Simulation summary

| compound | case | functional | remark | result |
|---|---|---|---|---|
| Ge | Ga–vacancy defect pair (Ga_Ge–V_Ge), at the measured lattice, charge -1, atom: Ge with 3 Ge at 2.51 Å, 2.0 Å from the defect | r2SCAN ΔSCF | such values missed their lab check; the ground state's spin is unsure; one k-point can split like atoms by about 0.3 eV | ΔEB(Ge 2p) relative to the perfect crystal -0.94 eV; initial-state contribution to the Ge 2p core-level shift relative to the perfect crystal -0.91 eV; core-hole screening component of the germanium 2p XPS chemical shift vs. the defect-free crystal -0.03 eV |
| GeO2-on-germanium system with (001) substrate orientation | Ge atom (bonded to 3 Ge at 2.47 to 2.49 Å; 0.0 Å from the defect's centre; 1.3 Å into the Ge from the interface) at a Ge dangling bond (backed by three Ge) (charge -1; 1.3 Å into the Ge from the interface) in a stack | r2SCAN ΔSCF on HSE06 geometries | atoms' shifts narrowly missed their lab check; one small model of the interface | Ge 2p CLS vs. the same atom with the defect absent -1.12 eV |